Simulation summary

## bare (110) face of InP, surface In atom (bonded to 3 P, and to 2 F of the adsorbate; 2.4 Å below the adsorbate-free surface's top heavy atom) beside reacted ClF3 (split into Cl (on In and P), 2 × F (on In) and F (on P)), areal coverage of 0.68 per square nanometer
r²SCAN ΔSCF on r²SCAN+rVV10 geometries results
remark: its lab check passed, but had no case like this; other products may be lower
indium 3d5/2 core-electron binding energy shift (ΔCEBE) from the same level in the substrate: 0.20 eV
initial-state contribution to the In 3d5/2 core-level shift relative to the substrate peak: -0.15 eV
ΔBE_final(In 3d5/2) vs. substrate peak: 0.35 eV

## hydroxylated monoclinic ZrO2(-111) surface (4.5 bridging OH/nm²), surface O atom (bonded to 2 Zr; accepting an H bond from N; 0.4 Å below the adsorbate-free surface's top heavy atom) beside reacted Ta(NMe2)5 (turned into C10H31N5Ta (with H from the slab, on O)), areal coverage of 0.75 per square nanometer
r²SCAN on r²SCAN+rVV10 geometries results
remark: other products may be lower
Q_Bader of O (ground state): -1.25 e
final-state partial charge on O from Bader analysis, including the charge of the core hole: -0.78 e

## In-centred dangling bond with As₂O₂ back-bonding near the In-terminated InAs(001)/Al2O3 interface, 1.0 Å into the InAs from interface 1, its upper cation-terminated (001) face against Al2O3
HSE results
remark: one site in one model; shallow levels aren't counted
charge state stable throughout the band gap of InAs: 1 e

## InP (space group F-43m) doped with 3.1×10²⁰ cm⁻³ C occupying 1.56% of the In sublattice, neutral dopants in periodic images, cell of undoped host at r2SCAN+rVV10, 3m, no SOC
LAK on r²SCAN geometries results
remark: not checked against measurements; another form is close in energy, and other methods may prefer it
computed centre of gravity of the majority-spin impurity band in the band gap above the top of the valence band: 0.37 eV
computed lowest energy of the dopant-induced majority-spin band in the gap, referenced to the top of the valence band: 0.33 eV
computed highest energy of the dopant-induced gap band in the majority spin channel with respect to the VBM: 0.38 eV
occupancy of the majority-spin in-gap impurity band: 100 %
proportion of the impurity-induced majority-spin gap states residing on carbon: 28 %
weight on the first coordination shell of C of the majority-spin impurity band (IB) within the bandgap: 22 %

## dangling bond on a Si atom back-bonded to three Si, near the interface between SiO2 and Si-strained Si0.75Ge0.25(001), 0.8 Å into the Si0.75Ge0.25 from interface 2, total charge +1, reaction: Si-H → H in one of that atom's back bonds
HSE results
remark: one path at one site in one model; the products have a lower arrangement; this method missed its lab check
E_final (ref. neutral passivated site + h⁺ at the Si0.75Ge0.25 VBM): 1.67 eV

## monoclinic hafnium dioxide, C dopant on an O site complexed with a Mg dopant on a Hf site, q = +1, S = 1/2, 3-fold coordinated O site with a mean Hf–O distance of 2.08 Å, approximate C1 symmetry
r²SCAN on HSE06 geometries results
total spin population on the C atoms: 0.59 electrons
total spin population on the Hf atoms: 0.07 electrons
total spin population on the Mg atoms: 0.05 electrons
total spin population on the O atoms: 0.29 electrons

## Si(100)-(2×1), with one OH and one H on each dimer, and every OH on the same side of the row, Cl atom (bonded to Ta; one of 5 alike) of intact adsorbed TaCl5, coverage 0.85 per nm²
PBEsol ΔSCF on r²SCAN+rVV10 geometries results
remark: not checked against measurements; the surface is metastable, as it has a lower form
Cl 2p3/2 BE shift from the 5-atom average of Cl bonded to Ta in gas-phase TaCl5: -2.56 eV

## S substituting for O near the interface of amorphous HfO2 on single-layer MoS2, at a depth of 1.4 Å in amorphous HfO2 from interface 2, 4-fold coordinated by Hf
r²SCAN+rVV10 results
remark: one site in one model; includes a wider rearrangement of the stack; not converged with the cell's size; the same calculation in HSE06 missed its lab check
effective correlation energy U_eff at charge state +1: -0.77 eV